Compound; Case; Functional; Remark; Relative energy of substitutional Zn, referenced to the most stable Zn state there [eV]; Energy of the Zn–vacancy pair on the Cu lattice sites above the Zn ground-state configuration there [eV]; Energy of interstitial or interstitialcy Zn above the most favourable Zn configuration there [eV]
Zn diffusion along the coincident-site Cu(111)/Si₃N₄(0001) heterointerface (β-Si₃N₄); 9:1 supercell match, relative rotation 0°, with the strain (-0.3% and -0.3%) applied to Si₃N₄; DFT (r2SCAN); "this method missed its lab check; an idealized interface"; 0.00; 0.71; 0.58